an isolated pair of neutral Hf and Au atoms, lowest electronic state found, spin-unrestricted by scalar-relativistic MP2 (remark: unlike r2SCAN's) => net number of unpaired spins (0.45 Å apart) 1
an isolated pair of neutral Mg and Hf atoms, lowest electronic state found, spin-unrestricted by scalar-relativistic PBE0 (remark: unlike r2SCAN's) => net number of unpaired spins (0.3 Å apart) 0.00, net number of unpaired spins (2.2 Å apart) 2
an isolated pair of neutral P and I atoms, lowest electronic state found, spin-unrestricted by scalar-relativistic r²SCAN => net number of unpaired spins (0.6 Å apart) 2, net number of unpaired spins (0.7 Å apart) 2, net number of unpaired spins (0.8 Å apart) 2, net number of unpaired spins (0.9 Å apart) 2, net number of unpaired spins (1 Å apart) 2, net number of unpaired spins (1.1 Å apart) 2
isolated Cr⁰–Sr⁰ atom pair, different orbitals for different spins, lowest state found by scalar-relativistic PBE0 (remark: unlike r2SCAN's) => net number of unpaired spins (1.2 Å apart) 2, net number of unpaired spins (1.3 Å apart) 2, net number of unpaired spins (1.4 Å apart) 2, net number of unpaired spins (1.5 Å apart) 2, net number of unpaired spins (1.6 Å apart) 2, net number of unpaired spins (2.2 Å apart) 6
isolated As⁰–Hg⁰ atom pair, different orbitals for different spins, lowest state found by scalar-relativistic MP2 (remark: unlike r2SCAN's) => net number of unpaired spins (2.2 Å apart) 1
isolated Ne⁰–Ba⁰ atom pair, different orbitals for different spins, lowest state found by scalar-relativistic r²SCAN => net number of unpaired spins (3.25 Å apart) 0.00, net number of unpaired spins (3.5 Å apart) 0.00
isolated Sc⁰–Sr⁰ atom pair, different orbitals for different spins, lowest state found by scalar-relativistic MP2 (remark: unlike r2SCAN's) => net number of unpaired spins (0.7 Å apart) 1, net number of unpaired spins (0.8 Å apart) 1, net number of unpaired spins (1.8 Å apart) 1
isolated Cr⁰–In⁰ atom pair, different orbitals for different spins, lowest state found by scalar-relativistic MP2 (remark: less sure, as one determinant describes the pair poorly; unlike r2SCAN's) => net number of unpaired spins (1.3 Å apart) 7
isolated Ne⁰–Sr⁰ atom pair, different orbitals for different spins, lowest state found by scalar-relativistic r²SCAN => net number of unpaired spins (1.1 Å apart) 0.00, net number of unpaired spins (1.2 Å apart) 0.00, net number of unpaired spins (1.3 Å apart) 0.00, net number of unpaired spins (1.4 Å apart) 0.00, net number of unpaired spins (1.5 Å apart) 0.00, net number of unpaired spins (1.6 Å apart) 0.00
an isolated pair of neutral Zr and La atoms, lowest electronic state found, spin-unrestricted by scalar-relativistic ωB97M-V (remark: unlike r2SCAN's) => net number of unpaired spins (1.2 Å apart) 1
isolated Mg⁰–Y⁰ atom pair, different orbitals for different spins, lowest state found by scalar-relativistic CCSD(T) (remark: unlike r2SCAN's) => net number of unpaired spins (1.6 Å apart) 1, net number of unpaired spins (2.8 Å apart) 1
isolated In⁰–W⁰ atom pair, different orbitals for different spins, lowest state found by scalar-relativistic LDA (remark: unlike r2SCAN's) => net number of unpaired spins (1 Å apart) 1